molybdenum manganese boride (MoMn₂B₄) (space group Immm, #71) by r2SCAN -> ΔE for the lowest-energy site swap of two unlike atoms 0.75 eV
iron nickel boride (FeNi₂B) (space group Pnma, #62) by r2SCAN -> volumetric mass density 8.02 g/cm³, energy relative to competing phases 37 meV per atom, cohesive energy Ec 5.24 eV per atom, density of states at the Fermi energy 0.53 per eV per atom
sodium platinum indium oxide (Na₃PtIn₃O₈) (space group C2/m, #12), ion: Cr3+, site: Pt by NEVPT2 -> Cr³⁺ ⁴T2 band energy 1.862 eV, Cr(III) ⁴T1(F) vertical excitation energy 2.85 eV
Zr11VO24 (space group P1) by HSE06 -> mean atomic volume 11.6 Å3/atom
calcium bismuth antimonide (Ca₃Bi₂Sb) (space group P6₃/mcm, #193) by r2SCAN+rVV10 -> bulk modulus 39 GPa
cadmium zinc sulfide (CdZn₄S₅) (space group P6₃mc, #186), (101̄0) face by r2SCAN -> surface energy σ 0.43 J m-2
B1 MgTe by r2SCAN+rVV10 -> shear modulus G 35 GPa, Young's modulus 86 GPa
CoSbTe (space group P2/m) by r2SCAN+rVV10 -> specific surface energy of the easiest face in its most favourable termination 0.70 J m-2
KLiSi2O5 (space group P21), (100) surface by band alignment in G0W0 (on r2SCAN's bands) -> ionization energy (G0W0) 7.11 eV, G0W0 electron affinity of the most stable surface -1.42 eV
GaZr6N3 (space group P21/m), (30-1) surface by LDA -> electron work function 4.10 eV
barium manganese hafnium oxide (Ba₁₅MnHf₁₆O₄₈) (space group I4mm, #107) by PBEsol (remark: the magnetic order is undecided) -> maximum on-site magnetic moment 3.96 Bohr magnetons, saturation magnetic polarisation Js 0.05 T, energy advantage of parallel spin alignment over the best alternative arrangement 0.0 meV per magnetic atom
Y4RuCd (space group F-43m) by r2SCAN -> mean atomic volume 26.3 Å3/atom
FeAl (space group P4/mmm) by r2SCAN -> volumetric mass density 5.44 g/cm³, energy relative to competing phases 45 meV per atom, cohesive energy Ec 4.33 eV per atom; vs experiment: FeAl (Pm-3m): density = 5.56 g/cm³
ScZr2Sb (space group P42/mmc), (211) surface by PBEsol -> surface energy σ 1.40 J m-2
Ga2GeTe (space group I-42d), (110) surface by r2SCAN (remark: on (110), O next to Ga, H to Ge) -> activation barrier Ea for dissociative adsorption of H₂O(g) calculated with the r2SCAN functional 0.07 eV, ΔE‡_diss(H₂O*, r²SCAN) 0.82 eV, r2SCAN TS energy for H₂O dissociation relative to the gas-phase molecule and clean surface 0.07 eV, r²SCAN co-adsorption energy of adjacent H₂O fragments -1.00 eV
calcium ruthenium oxide (Ca₃RuO₆) (space group P2₁/c, #14) by r2SCAN -> ΔHf -2.41 eV per atom
sillenite Bi₁₂GaO₂₀ by r2SCAN -> shear modulus G 29 GPa, Young's modulus 74 GPa
rubidium aluminum antimonide (Rb₆AlSb₃) (space group P2₁/m, #11), (011) face by r2SCAN+rVV10 -> surface energy σ 0.33 J m-2
LiSc4Se5 (space group I4/m) by r2SCAN -> bulk modulus 76 GPa
copper rhodium tin sulfide (CuRhSnS₄) (space group Imma, #74) by HSE06 -> ΔHf -0.62 eV per atom
zinc-blende GaAs (space group F-43m) by evGW0 from r2SCAN -> minimum direct band gap (evGW0) 1.45 eV; vs experiment: band gap = 1.42 eV (cubic, direct)
gallium aluminum molybdenum oxide (Ga₇AlMo₈O₃₂) (space group Fmm2, #42) by r2SCAN+U -> shear modulus G 107 GPa, Young's modulus 276 GPa
Zr2PS2 (space group R-3m) by r2SCAN -> mean atomic volume 21.7 Å3/atom
distorted-rutile NbO₂ (space group I4₁/a, #88) by r2SCAN+rVV10 -> volumetric mass density 5.92 g/cm³, energy relative to competing phases -37 meV per atom, cohesive energy Ec 6.99 eV per atom; vs experiment: density = 5.9 g/cm³ (single crystal, 293 K), cohesive energy = 6.9272 eV per atom (tetragonal, 0 K)